First-principles data

Calculations on Ga₈CuMg₂ [#65] with mBEEF yield a density of states within about 0.4 eV of the Fermi level of 0.338 states/eV per atom.